[TASK] O vacancy with added 2 H near the interface of orthorhombic Hf0.5Zr0.5O2(100) on amorphous SiO2, within orthorhombic-phase Hf₀.₅Zr₀.₅O₂ at a distance of 0.7 Å from interface 1 (remark: one site in one model; the passivant doesn't stay bonded at the defect; its depth differs with its charge; the same calculation in HSE06 missed its lab check): ε(+4/+2) − E_VBM (orthorhombic Hf₀.₅Zr₀.₅O₂) = 1.93 eV